Simulation summary

r²SCAN ΔSCF run on diamond cubic elemental silicon (No. 227), Cd substitutional (Cd_Si), charge -2, atom: Si with 3 Si at 2.32 Å and 1 Cd at 2.48 Å, 2.5 Å from the defect (remark: such values missed their lab check; one k-point can split like atoms by about 0.3 eV; the frozen core may make Si's shifts 10 to 20% too large) finished: Si 2p BE shift vs. pristine crystal = -1.36 eV, Si 2p BE shift due to initial-state effects, relative to the perfect lattice = -1.31 eV, final-state contribution to the Si 2p core-level shift relative to the perfect crystal = -0.05 eV
HSE06 ΔSCF run on nitrogen-containing SiO2 on the (001) surface of silicon, Si atom (bonded to 1 O at 1.65 Å, 1 N at 1.79 Å and 2 Si at 2.35 to 2.37 Å; 0.4 Å into the Si from the interface) in a stack (remark: atoms' shifts narrowly missed their lab check; one small model of the interface; the frozen core made Si's shifts 12% too large in test molecules) finished: silicon 2p binding energy minus its average over the interior of the Si layer = 1.80 eV
r²SCAN ΔSCF on HSE06 geometries run on SiO2 on 4H-SiC(11-20), Si atom (bonded to 3 O at 1.60 to 1.85 Å and 1 C at 1.82 Å; 2.7 Å from the defect's centre; 0.6 Å into the amorphous SiO2 from the interface) at an O vacancy (charge +1; spin moment 1 μB; 0.6 Å into the amorphous SiO2 from the interface) in a stack (remark: atoms' shifts narrowly missed their lab check; one small model of the interface; the mean of any spin-split line; the frozen core made Si's shifts 12% too large in test molecules) finished: defect-induced shift in the Si 2p binding energy of the same atom = 1.32 eV